{"compound": "gaseous SbH(NEtMe)2⁻", "system": "doublet, anion of: bis(ethylmethylamido)hydridoantimony", "method": "ωB97X-D3(BJ)", "remark": "the ion is at best metastable", "Hirshfeld charge of the antimony atom [e]": 0.04, "Hirshfeld partial charge on the terminal hydrogen bound to the central antimony [e]": -0.09, "Hirshfeld charge on each ethylmethylamido ligand [e]": -0.47, "spin population (Hirshfeld) of the antimony atom": 0.64, "unpaired spin population on the terminal H of the central Sb from Hirshfeld analysis": 0.01, "Hirshfeld spin population on each ethylmethylamido ligand": 0.17}
{"compound": "gaseous SbCl3(PMe3)⁺", "system": "doublet, in loosely held pieces, cation of: trichloro(trimethylphosphine)antimony", "method": "ωB97X-D3(BJ)", "Hirshfeld charge of the antimony atom [e]": 0.59, "Hirshfeld charge q(Cl) per atom [e]": -0.12, "spin population (Hirshfeld) of the antimony atom": 0.01, "Hirshfeld spin population on each Cl atom": 0.03}